First-principles data

Formula, Space group, Method, Calculated electronic band gap [eV]
CaAl₂ZrO₆, No. 155, hybrid DFT (HSE06), 5.20